Calculated properties

orthorhombic SnGe2SiO8 [Cmm2, #35] by LDA => harmonic average of the effective mass of holes over crystal directions 1.311 m₀, G_VRH 137.9 GPa, aggregate Young's modulus Y (VRH) 350.2 GPa